Simulation summary

When Y2TaSbO8 (P2) is calculated with r2SCAN (remark: doubtful: it includes the strain energy of another functional's geometry), the enthalpy of mixing ΔH_mix from the P2/c end members YTaO4 and YSbO4 is -0.991 meV per atom.